First-principles data

Q: What does HSE06 give for Ge3Ir2Te3 (R-3)?
A: The computed smallest valence-to-conduction band separation at the same k-point is 1.25 eV, the computed SOC-corrected band gap is 1.23 eV and the computed smallest same-k valence-to-conduction gap with SOC is 1.23 eV.

Q: What does r2SCAN+rVV10 give for tetragonal AgLa5Te8 (I-4)?
A: The computed smallest valence-to-conduction band separation at the same k-point is 1.33 eV and the computed SOC-corrected band gap is 1.08 eV.

Task: estimate the HSE06 result for monoclinic CH2ClHgN5 (P2_1/c).
Answer: computed smallest valence-to-conduction band separation at the same k-point 4.02 eV, computed SOC-corrected band gap 3.97 eV and computed smallest same-k valence-to-conduction gap with SOC 4.02 eV

Task: estimate the r2SCAN+rVV10 result for triclinic CuC10N4H4S4Cl2 (P-1).
Answer: computed smallest valence-to-conduction band separation at the same k-point 0.32 eV